Computed values

DFT-r2SCAN predicts that Hf4ZrC4 [I4/m] has a formation energy of -0.98 eV/atom.
r2SCAN+rVV10 predicts that rhombohedral Ta₂BS₂ [R3̄m] has a formation energy of -1.07 eV/atom.